{"compound": "C₆H₁₆N₆NiS₂", "space_group": "P-1, triclinic", "method": "r2SCAN+rVV10", "distance to the next valence band [eV]": 0.19}
{"compound": "Rb₂DyTmSe₄", "space_group": "P2/m, monoclinic", "method": "r2SCAN+rVV10", "distance to the next valence band [eV]": 0.00}
{"compound": "Cs₂HPO₃", "space_group": "Pnma, orthorhombic", "method": "r2SCAN meta-GGA", "distance to the next valence band [eV]": 0.00}
{"compound": "SmOBr (samarium oxide bromide)", "space_group": "P4/nmm, tetragonal", "method": "r2SCAN+rVV10", "distance to the next valence band [eV]": 0.00}
{"compound": "Na₂GeTeS₄", "space_group": "I-4, tetragonal", "method": "r2SCAN meta-GGA", "distance to the next valence band [eV]": 0.53}
{"compound": "BaCu₂Se₂", "space_group": "P-3m1, trigonal", "method": "r2SCAN meta-GGA", "distance to the next valence band [eV]": 0.00}
{"compound": "Pb₂SiSe₄", "space_group": "P2₁/c, monoclinic", "method": "r2SCAN+rVV10", "distance to the next valence band [eV]": 0.00}
{"compound": "MgSiSe3", "space_group": "P21/c", "method": "r2SCAN+rVV10", "distance to the next valence band [eV]": 0.09}
{"compound": "NbVCo₂Ge₂", "space_group": "Pm, monoclinic", "method": "r2SCAN meta-GGA", "distance to the next valence band [eV]": 0.00}
{"compound": "Ba₆TeSe₃S₂", "space_group": "C2/m, monoclinic", "method": "r2SCAN+rVV10", "distance to the next valence band [eV]": 0.03}
{"compound": "BiCuO₂", "space_group": "Immm, orthorhombic", "method": "r2SCAN meta-GGA", "distance to the next valence band [eV]": 0.38}
{"compound": "NaSbTeO₆", "space_group": "P-31c, trigonal", "method": "r2SCAN meta-GGA", "distance to the next valence band [eV]": 0.00}
{"compound": "C₁₀H₆N₂O₂", "space_group": "P-1, triclinic", "method": "r2SCAN+rVV10", "distance to the next valence band [eV]": 0.23}
{"compound": "Ra₂LaSbO₆", "space_group": "Fm-3m, cubic", "method": "r2SCAN meta-GGA", "distance to the next valence band [eV]": 0.00}
{"compound": "P₄S₁₀ (phosphorus(V) sulfide)", "space_group": "P-1, triclinic", "method": "r2SCAN+rVV10", "distance to the next valence band [eV]": 0.01}
{"compound": "Ba3SrCa2W2O12", "space_group": "P1", "method": "r2SCAN meta-GGA", "distance to the next valence band [eV]": 0.00}